Crystal & Space group & Theory & Result \\
\hline
Cu$_{2}$SiO$_{3}$ & No. 44 & HSE06 hybrid DFT & calculated minimum direct band gap 2.58 eV; calculated E$_{g}$ (with SOC) 2.39 eV \\
SrTiOsO$_{6}$ & No. 5 & HSE06 hybrid DFT & calculated minimum direct band gap 1.82 eV \\
Ba2AsBr & R-3m & HSE06 hybrid DFT & calculated minimum direct band gap 1.78 eV; calculated E$_{g}$ (with SOC) 1.75 eV \\
CsAgTiCl$_{6}$ & No. 149 & HSE06 hybrid DFT & calculated minimum direct band gap 2.52 eV; calculated E$_{g}$ (with SOC) 2.48 eV \\
La$_{2}$TaO$_{4}$Cl$_{3}$ & No. 59 & HSE06 hybrid DFT & calculated minimum direct band gap 5.31 eV; calculated E$_{g}$ (with SOC) 5.25 eV; calculated lowest direct bandgap including spin-orbit interaction 5.25 eV \\
ordered Na$_{0.5}$Li$_{0.5}$AsS$_{2}$ & No. 1 & HSE06 hybrid DFT & calculated minimum direct band gap 2.13 eV; calculated E$_{g}$ (with SOC) 2.10 eV \\
GaZrBr5 & C2/c & r2SCAN+rVV10 & calculated minimum direct band gap 2.09 eV \\
RbUSeS & No. 160 & HSE06 hybrid DFT & calculated minimum direct band gap 0.65 eV \\
Na$_{8}$SnSi$_{6}$O$_{18}$ & No. 166 & HSE06 hybrid DFT & calculated minimum direct band gap 6.05 eV; calculated E$_{g}$ (with SOC) 5.96 eV; calculated lowest direct bandgap including spin-orbit interaction 6.05 eV \\
LaAlWO$_{6}$ & No. 149 & HSE06 hybrid DFT & calculated minimum direct band gap 4.60 eV; calculated E$_{g}$ (with SOC) 4.53 eV; calculated lowest direct bandgap including spin-orbit interaction 4.53 eV \\
ZnSnSbAs & I212121 & HSE06 hybrid DFT & calculated minimum direct band gap 0.32 eV; calculated E$_{g}$ (with SOC) 0.15 eV; calculated lowest direct bandgap including spin-orbit interaction 0.15 eV \\
CuMnF$_{6}$ & No. 2 & r2SCAN+U & calculated minimum direct band gap 2.31 eV \\
TlInSnBr$_{6}$ & No. 149 & r2SCAN+rVV10 & calculated minimum direct band gap 2.32 eV; calculated E$_{g}$ (with SOC) 1.88 eV \\
NaAgAl2Te4 & I-4 & HSE06 hybrid DFT & calculated minimum direct band gap 2.43 eV; calculated E$_{g}$ (with SOC) 2.23 eV; calculated lowest direct bandgap including spin-orbit interaction 2.23 eV \\
VOF$_{3}$ & No. 14 & HSE06 hybrid DFT & calculated minimum direct band gap 5.43 eV; calculated E$_{g}$ (with SOC) 5.40 eV \\
Li$_{2}$CaSiO$_{4}$ & No. 121 & GW (G0W0 from r2SCAN) & calculated minimum direct band gap 9.10 eV; quasiparticle residue at the top of the valence band 0.80; spectral weight of the quasiparticle peak at the CBM 0.86 \\